Formula; System; Theory; Remark; Result
Si(110), with one H on each top Si atom; "etch step (*Si)SiF3 + F2(g) → *SiF + SiF4(g) (F2 breaking the last Si-Si back bond; once the site has reacted with 2 HF), 1.25 nm² cell"; HSE06-D3(BJ)//r2SCAN+rVV10; its k-points omit Γ, so the gap may be too wide; "calculated pre-reaction bandgap of the thin slab with surface states 2.50 eV; slab HOMO energy vs. vacuum before the reaction step -5.79 eV; E_LUMO (slab, before reaction, vs. vacuum) -3.29 eV"
low-cristobalite SiO2(101) carrying 4.9 single (Q³) SiOH groups per 100 Å²; reaction O-H* + B(NMe2)3 → O-B(NMe2)2* + HNMe2 (first ligand exchange), cell area 1.63 nm²; HSE06-D3(BJ)//r2SCAN+rVV10; -; "calculated pre-reaction bandgap of the thin slab with surface states included 7.75 eV; slab HOMO energy vs. vacuum before reaction -9.19 eV; pre-reaction slab LUMO (vs. vacuum) -1.44 eV; calculated thin-slab band gap with surface states for the activated complex 4.76 eV; calculated E_LUMO − E_HOMO of the thin slab after the step (surface states counted, any volatile product removed) 4.55 eV; vacuum-aligned highest occupied eigenvalue of the slab in the final state without any gas-phase product -5.64 eV"